Calculated properties

Calculations on TiPt₂ (space group No. 139) with r2SCAN yield a ΔEf of -0.91 eV/atom.
Calculations on LaIn₂AuO₆ (space group No. 2) with MACE-MPA-0 (machine-learned potential) yield a ΔEf of -1.78 eV/atom.
With r2SCAN, we obtain for NaScGeO4 (space group I-4) a ΔEf of -2.47 eV/atom.
With RPA@r²SCAN, we obtain for Pd₃Cu₂Ag (space group No. 164) a ΔEf of -0.10 eV/atom.
Calculations on Ti₂RuMoN₂ (space group No. 44) with r²SCAN+D3(BJ)+SOC yield a ΔEf of -0.91 eV/atom.
With PET-MAD-S 1.6 (machine-learned potential), we obtain for Ta₂TiIr (space group No. 225) a ΔEf of -0.29 eV/atom.
With TM, we obtain for NbHf₂SiC₄ (space group No. 156) (remark: doubtful: it includes the strain energy of another functional's geometry) a ΔEf of -0.08 eV/atom.
Calculations on InAl₃P₃N (space group No. 156) with r²SCAN+D3(BJ) yield a ΔEf of -0.55 eV/atom.